| Formula | Space group | System | Functional | Remark | Result |
|---|---|---|---|---|---|
| Mg2NiRh5B2 | P4/mbm | dilute Co solute | DFT-r2SCAN | it replaces Ni; with a chemical potential of -0.33 eV for the replaced atom | dissolution energy from the elemental solute -0.61 eV |
| Ir2Si | Pnma, No. 62 | dilute Ga solute | DFT-r2SCAN | it replaces Si; with a chemical potential of -1.7 eV for the replaced atom | dissolution energy from the elemental solute -0.95 eV |
| AlTiN2 | P4/mmm | dilute Pd solute | DFT-r2SCAN | it replaces Al; with a chemical potential of -2.23 eV for the replaced atom | dissolution energy from the elemental solute 0.61 eV |
| CuNi3 | Pm-3m, No. 221 | dilute Se solute | DFT-r2SCAN | it replaces Cu; with a chemical potential of 0.0 eV for the replaced atom | dissolution energy from the elemental solute 0.25 eV |
| Sc3S4 | C2/m, No. 12 | dilute Si solute | DFT-r2SCAN | it replaces S; with a chemical potential of -2.29 eV for the replaced atom | dissolution energy from the elemental solute 1.32 eV |
| CaF2-type cobalt disilicide | - | dilute substitutional B impurity at the Si site | DFT-r2SCAN | with a chemical potential of -0.25 eV for the replaced atom | dissolution energy from the elemental solute 1.85 eV |
| TiCoAs | Pnma | dilute Cu solute | DFT-r2SCAN | it replaces Co; with a chemical potential of -0.17 eV for the replaced atom | dissolution energy from the elemental solute 0.70 eV |
| CuPdZrSi2 | I-4m2, No. 119 | dilute Au solute | DFT-r2SCAN | it replaces Pd; with a chemical potential of -1.26 eV for the replaced atom | dissolution energy from the elemental solute 0.06 eV |
| B20 manganese monosilicide | P213, No. 198 | dilute substitutional B impurity at the Si site | DFT-r2SCAN | with a chemical potential of -0.14 eV for the replaced atom | dissolution energy from the elemental solute 1.26 eV |
| titanium trialuminide | I4/mmm, No. 139 | dilute Au solute | DFT-r2SCAN | it replaces Al; with a chemical potential of -0.34 eV for the replaced atom | dissolution energy from the elemental solute -0.60 eV |
| Zn3Hf3N | Fd-3m, No. 227 | dilute Mn solute | DFT-r2SCAN | it replaces Zn; with a chemical potential of -0.34 eV for the replaced atom | dissolution energy from the elemental solute -0.16 eV |
| TiAl3N4 | Pm-3m, No. 221 | dilute Cr solute | DFT-r2SCAN | it replaces Al; with a chemical potential of -2.23 eV for the replaced atom | dissolution energy from the elemental solute -1.77 eV |
| L12 AlCu3 | - | dilute V solute | DFT-r2SCAN | it replaces Cu; with a chemical potential of -0.06 eV for the replaced atom | dissolution energy from the elemental solute 0.66 eV |
| bismuth iridate pyrochlore | - | dilute Co solute | DFT-r2SCAN | it replaces Bi; with a chemical potential of -1.61 eV for the replaced atom | dissolution energy from the elemental solute -1.67 eV |
| Sn2RhLa | Cmcm, No. 63 | dilute Se solute | DFT-r2SCAN | it replaces Sn; with a chemical potential of -0.56 eV for the replaced atom | dissolution energy from the elemental solute -1.18 eV |
| graphite (carbon) | P63/mmc, No. 194 | dilute Ag solute | r2SCAN+rVV10 | it replaces C | dissolution energy from the elemental solute 8.84 eV; dissolution enthalpy under solute-saturated conditions 8.84 eV; ΔV on adding the solute 5.0 Å³ per solute atom; strongest impurity–vacancy binding energy (vacancy on a neighbouring site) 8.80 eV |